Simulation summary

We ran r²SCAN+SOC on Mo3Ag (space group P2/m) and found that its cell volume per atom is 16.0 Å3/atom.
When CsGeSe3 (space group P-1, triclinic) (using the CsSnSe3 cell parameters) is calculated with DSH, the calculated E_g (direct) is 2.590 eV.
We ran WC on Cd3Ca2Se4Te (space group Cm, monoclinic) (remark: doubtful: it includes the strain energy of another functional's geometry) and found that its enthalpy of mixing ΔH_mix from the I4/m end members Ca5Se4Te and Cd5Se4Te is 14.38 meV per atom.
We ran GGA-PBEsol on CaHg4S3Te2 (space group R3m) and found that its formation energy from the elements is -0.35 eV/atom.